DFT results

* wurtzite Al0.67Sc0.33N with Ca on 2.08% of the cation sites and O on 2.08% of the anion sites, stress-free, one quasi-random Al31Sc16CaN47O cell, single domain: DFT-LDA (remark: not checked against measurements) piezoelectric stress coefficient e$_{33}$ 3.05 C/m2, piezoelectric stress coefficient e$_{31}$ -0.82 C/m2, piezoelectric stress coefficient e$_{15}$ -0.27 C/m2, e31,f piezoelectric coefficient of a substrate-clamped film -3.28 C/m2
* gas-phase dissociative ionization e⁻ + CH2Ph → Ph + CH2⁺ + 2 e⁻, parent molecule: benzyl radical: ωB97M-V//ωB97X-D3(BJ) (remark: not checked against measurements) thermochemical threshold E$_{th}$(0 K) 15.58 eV
* HZO (Pc), Ga substituting for Hf, polar orthorhombic phase, Hf and Zr in alternate (001) planes, charge +1, spin 1, about C1 symmetry, nucleus: O with 1 Ga at 2.01 Å, 1 Zr at 2.35 Å and 1 Hf at 2.47 Å, with the most spin: r2SCAN on HSE06 geometries (remark: a lower, rearranged state exists; in a test radical the isotropic part was over 25% off the all-electron value) a$_{iso}$(¹⁷O) -51.5 MHz, anisotropic part b of the ¹⁷O hyperfine interaction (A∥ = a$_{iso}$ + 2b) -59.6 MHz
* bare W(110) slab, reaction Ta(NMe2)5 → Ta(NMe2)4* + NMe2* (Ta(NMe2)5 = pentakis(dimethylamido)tantalum) at a full inhibitor layer of aniline (bound by aniline → C6H6N* + ½ H2; 2.0 per nm²), less one molecule per cell,, 1.48 nm² supercell: r2SCAN+rVV10 (remark: not checked against measurements; a product has no bond to the surface, and might desorb) energy change of reaction from isolated reactants to adsorbed products -1.27 eV
* a-HfO$_{2}$ (initially 6.7 OH/nm²) with 0.8 OH/nm² replaced by Br, 1.20 nm² surface cell: HSE06//r2SCAN+rVV10 (remark: one patch of a glass that a learned potential made) highest occupied energy level in the top half of the slab with respect to vacuum -7.51 eV, conduction band edge of the slab's upper half on the absolute (vacuum) scale -1.71 eV
* amorphous ternary oxide containing gallium and zinc in a mole ratio of 1 to 2, O atom (bonded to 1 Ga and 2 Zn; 3.63 Å from the defect) at an O vacancy holding two H (charge 0; as two H on metals; the missing O was bonded to 1 Ga and 3 Zn; nearest metals Zn at 1.6 Å, Ga at 1.9 Å, Zn at 1.9 Å, Zn at 3.0 Å and Zn at 3.2 Å): r2SCAN meta-GGA (remark: such values missed their lab check; a learned potential made the glass) ¹⁷O quadrupole coupling C_Q (eQV_zz/h) 3.74 MHz, asymmetry η$_{Q}$ of the quadrupole coupling tensor 0.51
* pair of neutral Zr and Lu atoms in vacuum, ΔE = E$_{pair}$ − ΣE_atom, lowest electronic state identified: scalar-relativistic Hartree-Fock (remark: not checked against measurements) energy relative to the separated atoms at R = 1.4 Å 40.64 eV, energy relative to the separated atoms at R = 1.5 Å 27.17 eV, energy relative to the separated atoms at R = 1.6 Å 18.20 eV, energy relative to the separated atoms at R = 1.8 Å 8.294 eV, energy relative to the separated atoms at R = 2 Å 3.845 eV, energy relative to the separated atoms at R = 2.2 Å 1.418 eV
* otherwise bare NiSi(010) slab (Pnma, with b the smallest lattice parameter) carrying 3.5 H adatoms per nm², 1.13 nm² surface cell: r2SCAN+rVV10 (remark: the starting surface has a lower form) pre-modification mean Bader charge of surface Si that becomes bonded to 1 added H 0.28 e, post-modification mean Bader charge of surface Si bound to 1 added H 0.88 e, mean bond length before surface modification of the Si–Ni and Si–Si backbonds that stay unbroken (surface Si that binds 1 of the added H atoms) 2.349 Å, mean bond length of the unbroken Si–Ni and Si–Si backbonds after surface modification (surface Si bound to 1 of the added H atoms) 2.407 Å
* Cl_Se defect in a free-standing 1T-SnSe$_{2}$ monolayer: dielectric-dependent range-separated hybrid r2SCAN stable charge state at midgap Fermi level 1 e, most positive stable charge state 1 e, minimum stable defect charge q$_{min}$ 0.00 e
* decomposition of chemisorbed or physisorbed CH$_{2}$CN to surface-bound CHCN and H on N/Ti-terminated TiN(100): RPBE//rev-vdW-DF2 (remark: not checked against measurements) ΔE of reaction with adsorbates at infinite separation 1.27 eV
* sinoite (disilicon dinitride oxide), Fe substituting for Si, charge 0, spin 2, about C1 symmetry, nucleus: N with 2 Si at 1.73 Å and 1 Fe at 1.81 Å, 1.81 Å from the atom with the most spin: PBEsol on HSE06 geometries (remark: the sign means little, as η is near 1) ¹⁴N quadrupole coupling constant e²qQ/h 1.02 MHz
* the first transition state in the aqueous cleavage of the Si-O bond of Si(OSiH3)2F-OSiH3 (a cluster model of SiO2) by NH3, 3 further explicit waters, etchant at 1 mol/L, associative path; at this point: Si-N forms: B3LYP-D4/C-PCM internuclear distance of the scissile Si–O bond to the leaving group 1.635 Å, magnitude of the imaginary vibrational frequency 160 cm⁻¹, Si···N distance for the bond being formed 2.499 Å, forming bond–leaving group bond angle 78 degrees
* SiO$_{2}$ (amorphous, low density), one CO2 molecule, at the limiting aperture of a single model cell, centered 3.01 Å from the closest atom of the undeformed glass, with a nearest contact of 3.00 Å from diffusant C to network O: r2SCAN+rVV10 (remark: not checked against measurements; the glass is a bond-switching model; what the saddle joins is unconfirmed; a lower path may be missing; the top is approximate, as no saddle converged) percolation barrier for permeation through the glass, measured from the free gas -0.30 eV, E$_{TS}$ − E$_{min}$ for diffusion (TS: highest point of the easiest path through the glass, min: lowest-energy site) 0.18 eV, zero-point energy correction to the permeation barrier 0.01 eV
* (111) surface of silicon with one H atop every top-layer Si atom, etch step (*Si)3SiH + HF(g) + H2O(g) → (*Si)2SiHF + *SiH + H2O(g) (HF breaking the Si-Si back bond, with H2O as the proton's relay), 1.15 nm² surface cell: HSE06-D3(BJ)//r2SCAN+rVV10 (remark: not checked against measurements) E$_{ads}$ of both molecules together before reaction (negative if bound) -0.63 eV, overall reaction energy, separated reactants to separated products -0.13 eV, reaction energy from the separated reactants to the adsorbed products, before desorption -0.33 eV, energy of the desorbed gaseous product relative to its adsorbed state 0.20 eV
* cubic boron nitride, Cu in an interstitial position, defects of charge +1, ignoring scattering from mobile carriers: HSE06 (partly with r2SCAN force constants) + T-matrix and Boltzmann transport (remark: the same calculation in r2SCAN missed its lab check on dopants that give free carriers; the defect's scattering is probably a little low; may not be converged in the phonon mesh; from a small supercell, whose images affect the defect strongly) k$_{L}$ (300 K, defect conc. 1e17 cm⁻³) 898 W/mK, lattice thermal conductivity at 300 K for a defect concentration of 1 × 10¹⁸ cm⁻³ 859 W/mK, lattice thermal conductivity κ$_{l}$ (300 K, 1e19 defects/cm³) 662 W/mK, 300 K lattice thermal conductivity at a defect density of 1E20 cm-3 247 W/mK
* gas-phase reaction Ti(vinyl)(NMe2)3 → Ti(NMe2)3 + vinyl: a collision-limit estimate on PBE0-D3(BJ) (remark: not checked against measurements) maximum possible log10 k∞ at 200 °C, k∞ in s⁻¹ -14.1, maximum possible log10 k∞ at 300 °C, k∞ in s⁻¹ -8.4, maximum possible log10 k∞ at 400 °C, k∞ in s⁻¹ -4.3
* 4H-SiC (P63mc) with Sb on 1.56% of the C sites (7.6×10²⁰ cm⁻³), periodic array of neutral dopants, site beside 4 Si (hexagonal), at the undoped r2SCAN lattice, site symmetry 3m, no spin-orbit coupling: HSE06 on r2SCAN geometries (remark: this method missed its lab check; another form is close in energy, and other methods may prefer it) calculated band gap change of the undoped host at the same electron concentration in a jellium background -0.026 eV, optical mass of the pristine host at the same free-electron density with compensating jellium 0.408 m0, unscreened plasma frequency of the undoped host with the same number of electrons in a jellium background 1.60 eV
* added lanthanum atom in sp²-hybridized amorphous BN, net charge +1, mean of the cells: DD-PBE0 on r2SCAN geometries (remark: not checked against measurements; the glass is a bond-switching model; charge or spin leaves the guest in some cells; an electronic state is unsure; a lower path may be missing) barrier to diffuse 10 Å from its lowest-energy site 4.13 eV
* vanadium carbide (Fm-3m), H bound to the C vacancy, H coordinated by 6 V: RPBE on rescaled r2SCAN geometries (remark: not checked against measurements; run without spin, though r2SCAN would give the crystal moments) vacancy trapping energy of interstitial hydrogen neglecting zero-point energy (positive when trapping is favorable) 1.62 eV, H–vacancy binding energy (relative to interstitial H, positive for attraction, with r2SCAN ZPE correction) 1.77 eV
* defect complex of N_O and H near the interface of amorphous HfO$_{2}$ on amorphous InGaZn$_{4}$O$_{7}$, 6.7 Å deep in a-InGaZn$_{4}$O$_{7}$, measured from interface 1: HISS (remark: one site in one model; includes a wider rearrangement of the stack; the passivant doesn't stay bonded at the defect; its depth differs with its charge; not checked against measurements) energy gain on capture of a free H atom (positive if bound) without change of the charge state +3 4.22 eV, energy gain on capture of a free H atom (positive if bound) without change of the charge state +2 3.88 eV, detachment energy of hydrogen as a free atom when the Fermi level lies at the valence band edge of amorphous InGaZn$_{4}$O$_{7}$ 5.91 eV, binding energy with respect to atomic H (positive = exothermic binding) at E$_{F}$ = E$_{V}$ + E$_{g}$/2 of amorphous InGaZn$_{4}$O$_{7}$ 4.22 eV
* CH$_{2}$* dissociation to CH* + H* at the (211) surface of iridium: r2SCAN+rVV10//rev-vdW-DF2 (remark: the same calculation in rev-vdW-DF2 missed its lab check) reaction barrier measured from the adsorbed reactant 0.47 eV
* bare Mo(110) slab, MoO2Cl2 adsorbed on a full inhibitor layer of methanethiol (bound by MeSH → CH3S* + ½ H2; 7.8 per nm²), less one molecule per cell,, 1.54 nm² surface unit cell, gas-phase pressure of 10 Pa: transition-state theory on optB88-vdW//r2SCAN+rVV10 (remark: not checked against measurements; the inhibitors move aside, over an unknown barrier; with estimated vibrations) log10 of the equilibrium fractional coverage by the intact molecule at 400 °C, ignoring reactions 0.0
* intermediate in the aqueous oxidation of the Si-Si bond of Si(OH)F2-SiH3 (a cluster model of silicon) by HO2⁻, 3 further explicit waters, etchant at 1 mol/L, multistep oxidation; at this point: adduct: B3LYP-D4/C-PCM Si–Si(leaving group) distance 2.365 Å
* a-InGaZnO$_{4}$ obtained at a quenching rate of 3 K ps⁻¹, O atom (bonded to 2 In, 1 Ga and 1 Zn; 3.05 Å from the defect) at an O vacancy (charge 0; the missing O was bonded to 2 In and 1 Zn; nearest metals Zn at 1.6 Å, In at 1.9 Å, In at 1.9 Å, Ga at 3.3 Å and Zn at 3.6 Å): LAK on r2SCAN geometries (remark: such values missed their lab check; a learned potential made the glass) ¹⁷O quadrupole coupling C_Q (eQV_zz/h) 2.58 MHz